{"formula": "monoclinic Ca3RhCu", "sg": "P21/m", "xc": "PET-OMAD-S (machine-learned potential)", "min. optical phonon freq. at Γ (imag. as negative) [cm^-1]": 59.87}